When ZrPt3S8 [P-3m1] is calculated with rVV10, the Hill-averaged shear modulus G_H is 32.33 GPa, the E_VRH is 79.64 GPa, the elastic modulus C11 is 171.7 GPa, the elastic modulus C12 is 47.69 GPa and the elastic modulus C13 is 23.43 GPa.

We ran SevenNet-0 (machine-learned potential) on CuPtRhNb [I-4m2, no. 119] and found that its Hill-averaged shear modulus G_H is 37.03 GPa, its E_VRH is 104.6 GPa, its elastic modulus C11 is 229.5 GPa, its elastic modulus C12 is 181.2 GPa, its elastic modulus C13 is 182.9 GPa and its elastic modulus C33 is 255.9 GPa.

We ran PBEsol on Al2Pt2La [I4/mmm, no. 139] and found that its ρλ along the c-axis is 17.96 10⁻¹⁶ Ω m², its Voigt-Reuss-Hill Poisson ratio ν_VRH is 0.411, its v_L (polycrystal) is 3.969 km/s, its transverse wave speed c_T in a polycrystalline solid is 1.539 km/s and its Debye temperature from elastic wave velocities is 193.7 K.

We ran PET-OMat-S (machine-learned potential) on Sn4AsI3Br2 [C2/m, no. 12] and found that its formation energy from the elements is -0.6 eV atom⁻¹.

When Sc6O [P-31m, no. 162] (-1.5% [0001] uniaxial strain) is calculated with SevenNet-l3i5 (machine-learned potential) (remark: without LO-TO splitting), the ω_max(Γ) is 444 cm⁻¹.

We ran PET-OMat-S (machine-learned potential) on GaAsO4 [I-4] and found that its frequency of the lowest Γ-point optical mode (negative values denote imaginary frequencies) is 138.7 cm⁻¹, its direction-averaged lattice contribution to the thermal conductivity at 300 K is 10.53 W m⁻¹ K⁻¹, its basal-plane (⊥ c) lattice thermal conductivity at T = 300 K is 11.50 W m⁻¹ K⁻¹, its lattice thermal conductivity in the c direction at 300 K is 8.597 W m⁻¹ K⁻¹ and its directionally averaged lattice thermal conductivity at 300 K without isotope scattering is 10.57 W m⁻¹ K⁻¹.

We ran HSE06 on Y5N [C2/m, no. 12] and found that its D(E) averaged from about 0.4 eV below to about 0.4 eV above E_F is 0.898 states/eV per atom.

When GeSi5 [Imm2] (at 2 GPa) is calculated with HSE12s, the calculated direct gap E_g,dir is 1.581 eV.

We ran WC on TlGeSbCl6 [P312, no. 149] and found that its calculated direct gap E_g,dir is 2.267 eV.

When ZnCuAgSiSe4 [I-4, no. 82] ((100) plane strained biaxially by +1%, remaining dimensions unchanged) is calculated with HSE06 (remark: without LO-TO splitting), the ω_max(Γ) is 409 cm⁻¹.

When Hf4SiP [I422] is calculated with PBEsol (remark: without LO-TO splitting), the ω_max(Γ) is 370 cm⁻¹.

We ran PBEsol on CuCdSb [F-43m, no. 216] and found that its EPC constant λ is 0.325 and its mean free path of electrons at 300 K is 12.28 nm.

When MgGeSe2 [P-3m1, no. 164] is calculated with SCAN, the formation energy from the elements is -0.7 eV atom⁻¹.

We ran PBEsol on ordered Ba0.5Sr0.5Ag2 [Immm, no. 71] (with the lattice vectors of BaSrCu4) and found that its frequency of the lowest Γ-point optical mode (negative values denote imaginary frequencies) is -45.99 cm⁻¹.

We ran r²SCAN+SOC on AgZrHf [I4mm, no. 107] and found that its cell volume per atom is 21 Å³/atom.

We ran LDA on Hf2SnPtSe8 [P2/m] and found that its D(E) averaged from about 0.4 eV below to about 0.4 eV above E_F is 0.273 states/eV per atom.

When Ga2B4As3Sb3 [P3m1] is calculated with PET-OMat-S (machine-learned potential), the formation energy from the elements is 0.2 eV atom⁻¹.

We ran HSEsol on infinite-layer NiLaO2 (biaxially strained by -2.4% in the (001) plane) (remark: doubtful; without LO-TO splitting) and found that its ω_max(Γ) is 651 cm⁻¹.

We ran HSE06 on Mn3Al2Zr [P4/mmm, no. 123] and found that its frequency of the lowest Γ-point optical mode (negative values denote imaginary frequencies) is 124.0 cm⁻¹.

We ran PBEsol on LaPt2Al3 [P6/mmm] and found that its cell volume per atom is 18 Å³/atom.

When Al2CS [P-4m2, no. 115] (P = 3 GPa) is calculated with AK13, the calculated direct gap E_g,dir is 1.931 eV.

When HfGe3O8 [Pm, no. 6] is calculated with HSE06, the calculated direct gap E_g,dir is 5.216 eV.

When InSc2S [R3m, no. 160] is calculated with PBEsol, the intrinsic resistivity at 300 K is 27 uOhm cm.

When AlZnMgCa [F-43m, no. 216] (P = 1.5 GPa) is calculated with r²SCAN (remark: without LO-TO splitting), the ω_max(Γ) is 270 cm⁻¹.

We ran BEEF-vdW on Fr2PI3Br2 [Cm] and found that its cell volume per atom is 51 Å³/atom.

We ran LDA on PtMgCdSb [F-43m, no. 216] and found that its D(E) averaged from about 0.2 eV below to about 0.2 eV above E_F is 0.508 states/eV per atom and its Fermi velocity averaged over the Fermi surface is 6.953 10⁵ m/s.

We ran HSE06 on Al2W3Ti3C4 [P3m1, no. 156] (remark: doubtful: it includes the strain energy of another functional's geometry) and found that its formation energy from the elements is -0.6 eV atom⁻¹.

We ran HSE06 on RuCuGa [P4/nmm] and found that its D(E) averaged from about 0.2 eV below to about 0.2 eV above E_F is 0.477 states/eV per atom.

When Pt2Mo [Immm, no. 71] (biaxially strained by -0.8% in the (100) plane) is calculated with HSE06, the frequency of the lowest Γ-point optical mode (negative values denote imaginary frequencies) is 115.9 cm⁻¹.

We ran HSE06 on Zn2CuGe [P63/mmc, no. 194] (with the lattice vectors of IrZn2Ge) and found that its D(E) averaged from about 0.2 eV below to about 0.2 eV above E_F is 0.279 states/eV per atom.

We ran MS2 on PdCs2H2 [I4/mmm, no. 139] and found that its cell volume per atom is 27 Å³/atom.

When rock-salt barium monoxide (under +1.5% shear between [001] and [110]) is calculated with DD-PBE0, the calculated direct gap E_g,dir is 3.942 eV. Experimentally, unstrained BaO (NaCl type, Fm-3m) has a smallest direct gap of 3.98 eV (single crystal, 2 K, direct gap at X point).